Computed values

At the ωB97M-V//ωB97X-D3(BJ) level, the entrance-channel complex of the gas-phase CoCl₂ + N₂H₄ → Co(NH₂NH)Cl + HCl protolysis (quartet) (remark: not checked against measurements) shows an enthalpy at 298 K relative to the separated reactants of -120.9 kJ/mol.

According to HSE06 (relaxed in HSE06), H_O in a-InGaO (In:Ga = 1:5) (remark: a learned potential made the glass; not checked against measurements) has a standard deviation over sites of the lowest single-hop barrier (charge +1, H moves among the metals) of 0.58 eV and a standard deviation over sites of the lowest single-hop barrier (charge +1, from H on metal to a hydroxyl) of 0.26 eV.

According to hybrid DFT (HSE06), a Nᵢ center in tetragonal rutile SnO₂ (remark: a lower state may be missing; a charge may not be stable; this method missed its lab check on levels) has a zero phonon line (hole capture at charge +1) of 1.62 eV, a relaxation energy (hole capture at charge +1) of 2.06 eV, a mean phonon energy (hole capture at charge +1) of 54 meV and a classical barrier to nonradiative capture (hole capture at charge +1) of 0.02 eV.

At the DFT-PBEsol level, perovskite SrHfO3 with 2 Ga for Hf and 1 O vacancy in 8 formula units (lowest arrangement found, stress-free, space group Amm2, pseudocubic axes a ≤ b ≤ c, single domain at 0 K and fixed strain) (remark: the same calculation in r2SCAN+rVV10 missed its lab check; the cell is polar, so this may be a frozen ferroelectric's response; its symmetry isn't settled) shows a lowest principal static permittivity of 22.3, a middle principal static permittivity of 30.9 and a highest principal static permittivity of 40.1.

At the RPBE//r2SCAN+rVV10 level, the reaction Mo(MeCp)(CO)2(NO) → O* + C8H7MoNO2* (Mo(MeCp)(CO)2(NO) = dicarbonyl(methylcyclopentadienyl)(nitrosyl)molybdenum) on clean Cu(111) (0.88 nm² cell) (remark: r2SCAN+rVV10 missed its lab check on barriers) shows an activation barrier (from the adsorbed state) of 1.20 eV and a transition-state energy (relative to the separated reactants) of 2.39 eV.

At the r2SCAN+rVV10 level, CHF3 adsorbed on hydroxylated α-Al2O3(0001), with 15.3 bridging OH per nm² (coverage 0.73 per nm², intact) shows a deformation energy of the surface of 0.06 eV, a deformation energy of the adsorbate of 0.01 eV, an interaction energy of the deformed adsorbate and surface of -0.48 eV, a nonlocal dispersion term of the adsorption energy of -0.16 eV, a zero-point energy change on adsorption of 0.02 eV and a highest harmonic wavenumber of the adsorbate of 3145 cm-1.

According to r2SCAN ΔSCF, the nearest metal to an H on metal at an O vacancy holding one H (charge +1) in reduced-density amorphous InGaZnO₄ (ρ = 5.24 g cm⁻³) (remark: not checked against measurements; a learned potential made the glass; some sites include a lasting rearrangement of the glass) has a scatter (1σ) of the core-level In 3d binding-energy shift (over 4 sites where that is In) of 0.20 eV.

According to PBE0-D3(BJ)/SMD//B3LYP-D4, the aqueous cleavage of the P-O bond of PO(OH)2-OPO(OH)2 (a cluster model of phosphosilicate glass) by HF with H3O⁺ (3 further explicit waters, etchant at 1 mol/L, its parts already together, associative path) (remark: this method missed its lab check; the change with temperature is unreliable) has a log10 of the Eyring rate per bond in s⁻¹ (80 °C, 1 mol/L of preassociated etchant) of 0.8.

At the r2SCAN + Boltzmann transport with a constant mean free path level, Ni₂SnP in Pnma (r2SCAN structure, axes b < c < a) (remark: not checked against measurements) shows a transverse orbital magnetoresistance Δρ/ρ (averaged over three axes, with field times mean free path at 100 T nm) of 3.1 %, a transverse orbital magnetoresistance Δρ/ρ (averaged over three axes, with field times mean free path at 1000 T nm) of 46 %, a longitudinal orbital magnetoresistance Δρ/ρ (averaged over three axes, with field times mean free path at 100 T nm) of 1.5 % and a longitudinal orbital magnetoresistance Δρ/ρ (averaged over three axes, with field times mean free path at 1000 T nm) of 16 %.

At the ωB97M(2) with measured sublimation enthalpies level, the reaction Ru(acac)3(g) + 3/2 SiH(CH3)3(g) → Ru(s) + 3/2 SiH3OC(CH3)(CHC(CH3)(O))(g) + 21/4 C2H4(g) + 3/2 CO2(g) (acac: acetylacetonate) (remark: the same calculation in ωB97M-V missed its lab check) shows a reaction enthalpy at 298 K of 4.53 eV.

According to PBEsol ΔSCF on r2SCAN+rVV10 geometries, a surface N atom (bonded to 2 H and Si, and to Hf of the adsorbate; donating an H bond to N; level with the adsorbate-free surface's top heavy atom) beside intact adsorbed Hf(OEt)4 on β-Si₃N₄(0001) termination carrying 6.0 NH₂ + 6.0 NH per nm² (coverage 0.67 per nm²) (remark: its lab check passed, but had no case like this) has a core-level N 1s binding energy (from the vacuum level of the adsorbate-free surface, calibrated to one measured line) of 402.38 eV and a core-level N 1s binding-energy shift (relative to the substrate's own line) of 1.83 eV.

At the CCSD(T)//PBE0-D3(BJ) level, the gas-phase reaction SiMe3(NC4H8) → SiMe2(NC4H8) + Me (NC4H8: pyrrolidino) shows a bond dissociation enthalpy at 298 K of 376.7 kJ/mol.

According to DFT-PBEsol, a single Y adatom on a MoS₂ monolayer (remark: the same calculation in r2SCAN+rVV10 missed its lab check on barriers) has a hopping diffusion barrier in the easiest direction of 0.351 eV.

According to scalar-relativistic MP2, an isolated pair of neutral Ne and Cu atoms (lowest electronic state found, relative to the separate atoms) (remark: not checked against measurements) has an interaction energy (1.8 Å apart) of 1.200 eV, an interaction energy (2 Å apart) of 0.654 eV, an interaction energy (2.2 Å apart) of 0.376 eV, an interaction energy (2.4 Å apart) of 0.217 eV and an interaction energy (2.6 Å apart) of 0.123 eV.

According to DFT (LDA), tetragonal (P42/nmc) HfO2 with Ce on 18.8% of the cation sites (stress-free, one quasi-random Hf26Ce6O64 cell) (remark: the tetragonal cell is distorted, and is tetragonal only on average) has a shortest edge of the pseudocubic cell of 5.096 Å, a middle edge of the pseudocubic cell of 5.098 Å and a longest edge of the pseudocubic cell of 5.154 Å.

At the ωB97M-V//ωB97X-D3(BJ) level, electron-impact ion-pair formation of Cd⁺ and I⁻ from gas-phase CdI (remark: not checked against measurements) shows a thermochemical threshold energy at 0 K of 6.86 eV.

According to hybrid DFT (HSE06), one extra H2O molecule (intact or dissociated into two OH groups) in amorphous In-Ga-Zn-O (In:Ga:Zn = 1:3:2) (at a site beside a void where it rests at charge 0 as two hydroxyls, with O bonded to Zn at 2.09 Å, In at 2.27 Å, In at 2.31 Å, and O bonded to Ga at 2.00 Å, Ga at 2.05 Å, Fermi level at the conduction band minimum, against water vapour) (remark: a learned potential made the glass; not checked against measurements, and a related check on crystals missed; without dispersion; one site in one model) has a formation energy (charge 0) of -0.40 eV.

At the harmonic transition-state theory on RPBE//rev-vdW-DF2 level, the elementary step C₂H₆* → 2CH₃* on HfN(100) (Hf/N-terminated) (remark: the program warned about an electronic state; the reactant is unbound in this method, so this means little) shows a log10 of the forward rate constant in s⁻¹ (200 °C) of -13.1, a log10 of the forward rate constant in s⁻¹ (300 °C) of -8.7 and a log10 of the forward rate constant in s⁻¹ (400 °C) of -5.6.

According to scalar-relativistic PBE0, an isolated pair of neutral Cl and Ta atoms (lowest electronic state found, head-on collision, by centre-of-mass energy) (remark: not checked against measurements; lacks spin-orbit coupling, which matters here) has a distance of closest approach (at 1 eV) of 1.709 Å, a distance of closest approach (at 3 eV) of 1.652 Å, a distance of closest approach (at 10 eV) of 1.518 Å, a distance of closest approach (at 30 eV) of 1.323 Å and a distance of closest approach (at 100 eV) of 1.060 Å.

According to ωB97X-D3(BJ), gaseous CFI⁻ (doublet, anion of: fluoroiodomethylene) has a Hirshfeld charge on the C atom of -0.30 e, a Hirshfeld charge on the F atom of -0.15 e, a Hirshfeld charge on the I atom of -0.54 e, a Hirshfeld spin population on the C atom of 0.84, a Hirshfeld spin population on the F atom of 0.12 and a Hirshfeld spin population on the I atom of 0.04.

According to DFT (r2SCAN), an In atom (bonded to 6 O and 1 H; to 6 O without the defect; 2.30 Å from the defect) at an O vacancy holding two H (charge 0; as two H on metals; the missing O was bonded to 4 In; nearest metals In at 2.1 Å, In at 2.2 Å, In at 2.6 Å, In at 2.6 Å and In at 3.5 Å) in amorphous In-Ga mixed oxide with a molar In-to-Ga ratio of 2:1 (remark: not checked against measurements; a learned potential made the glass; with the core hole its sign may differ) has an initial-state In 1s binding-energy shift (relative to its element's mean in the defect-free film) of 0.58 eV and an initial-state In 1s binding-energy shift (relative to the same atom without the defect) of 0.46 eV.

According to r2SCAN with spin–orbit coupling, NbPtSi in Pnma (r2SCAN structure, axes b < a < c) has a ballistic conductance per area (across the (111) plane) of 0.331 ×10¹⁵ S/m².

According to PBE0-D3(BJ)//ωB97X-D3(BJ), the reaction SiHFBrI(g) + e⁻ → SiHFI⁺(g) + Br⁻(g) + e⁻ (remark: not checked against measurements) has a thermochemical threshold energy at 0 K of 8.48 eV.

At the transition-state theory on r2SCAN+rVV10 level, the reaction [C2H5O]* + Ru(EtCp)2 → EtCp* + [C2H5O]Ru(EtCp) (Ru(EtCp)2 = bis(ethylcyclopentadienyl)ruthenium) at a full inhibitor layer of ethanol (bound by EtOH → C2H5O* + ½ H2; 6.7 per nm²), less one molecule per cell, on clean TiN(100) (1.78 nm² cell, gas at 10 Pa) (remark: not checked against measurements; a lower path may exist; from a constrained structure, not a true saddle; its electronic state is in doubt; the final products' energy is unknown; with estimated vibrations) shows a log10 of the net rate per site in s⁻¹, ignoring competing reactions (150 °C) of -61.6, a log10 of the net rate per site in s⁻¹, ignoring competing reactions (250 °C) of -50.0 and a log10 of the net rate per site in s⁻¹, ignoring competing reactions (350 °C) of -42.1.

At the r2SCAN+rVV10 level, tricarbonyl(1,3-cyclohexadiene)ruthenium adsorbed on bare β-Mo2N(001) (coverage 0.69 per nm², intact) (remark: the surface is metastable, as it has a lower form; at best metastable, as a reacted form is lower in r2SCAN+rVV10) shows a deformation energy of the surface of 1.74 eV, a deformation energy of the adsorbate of 3.82 eV, an interaction energy of the deformed adsorbate and surface of -9.20 eV and a nonlocal dispersion term of the adsorption energy of -0.99 eV.

At the DFT (r2SCAN) level, a Zn atom (bonded to 4 O and 1 H; to 5 O without the defect; 1.85 Å from the defect) at an O vacancy holding one H (charge +1; as H on metal; the missing O was bonded to 2 Ga and 1 Zn; nearest metals Ga at 1.8 Å, Zn at 1.9 Å, Zn at 2.5 Å, Ga at 3.2 Å and Zn at 3.6 Å) in amorphous Ga-Zn mixed oxide with a molar Ga-to-Zn ratio of 1:2 (remark: such values missed their lab check; a learned potential made the glass; includes a lasting rearrangement of the glass; the sign means little, as η is near 1) shows a quadrupole coupling C_Q of ⁶⁷Zn of 22.7 MHz and a field-gradient asymmetry η of 0.98.

At the LAK ΔSCF on r2SCAN geometries level, an O atom (bonded to 1 Si at 1.73 Å and 3 Hf at 2.26 to 2.27 Å; bonded to the added Si; 4.4 Å into the monoclinic HfO2(010) from the electrode's outer plane) at Si on Hf's site (3.4 Å into the monoclinic HfO2(010) from the electrode's outer plane) in a stack of TiN(001)/m-HfO₂(010)/TiN(001) stack with 7.5 extra O atoms per nm² (remark: atoms' shifts narrowly missed their lab check; one small model of the interface; the oxide's binding energies are probably too high) shows a core-level O 1s binding energy (from the Fermi level, calibrated to one measured line) of 531.75 eV.

According to PBE0-D3(BJ), gaseous Hf(SiCl3)(NMe2)3 has a dipole moment of 6.16 D, a HOMO energy of -6.70 eV, a calculated HOMO-LUMO gap of 5.85 eV, a zero-point energy of 658.3 kJ/mol, a standard entropy at 298 K of 662 J/(mol K) and a harmonic wavenumber of the strongest infrared band of 519 cm-1.

At the B3LYP-D4/C-PCM level, the aqueous cleavage of the Si-O bond of Si(CH3)2(CH2OC(O)(C(CH3)(=CH2)))-OCH3 by OH⁻ (3 further explicit waters, etchant at 1 mol/L, associative path) (remark: this method missed its lab check) shows a Gibbs energy rise at 25 °C (between the two points that set ωB97M-V's barrier) of 64.3 kJ/mol.

At the ωB97X-D3(BJ) level, gaseous HfH(iPr)3⁻ (doublet, anion of: hydridotriisopropylhafnium) (remark: the ion is at best metastable) shows a Hirshfeld charge on the Hf atom of 0.40 e, a Hirshfeld charge on the lone H on the central Hf of -0.27 e, a least positive Hirshfeld charge on one isopropyl ligand of -0.39 e, a most positive Hirshfeld charge on one isopropyl ligand of -0.37 e, a Hirshfeld spin population on the Hf atom of 0.79 and a Hirshfeld spin population on the lone H on the central Hf of 0.03.

At the rev-vdW-DF2 level, CH₃CH₂C adsorbed on the NiSi (010) facet terminated by nickel and silicon (b axis shortest, c axis longest) shows a shortest bond from adsorbate C to surface Si of 1.86 Å, a shortest bond from adsorbate C to surface Ni of 2.14 Å, a longest C-C bond length within the adsorbate of 1.54 Å and a C-H bond length within the adsorbate of 1.10 Å.

At the r2SCAN ΔSCF level, a Ga atom (neighbours O at 1.84, 1.88 and 1.93 Å; H at 1.59 Å; nearest metal Zn at 3.02 Å; 1.59 Å from the defect) at interstitial H (charge -1; as H on metal; nearest metals Ga at 1.6 Å, In at 2.2 Å, Zn at 2.5 Å, In at 3.4 Å and Ga at 3.5 Å) in amorphous In-Ga-Zn-O (In:Ga:Zn = 1:1:4) (remark: not checked against measurements; a learned potential made the glass; usually not the lowest form at this charge; includes a lasting rearrangement of the glass; without the cell's charged background, about 0.2 eV higher per unit of positive charge) shows a core-level Ga 2p binding-energy shift (relative to its element's mean in the defect-free film) of 0.33 eV.